Simulation summary

Ti2VB2 [P4/mbm]
functional: LDA
density of states N(E) averaged over approximately EF ± 0.2 eV: 0.893 states/eV per atom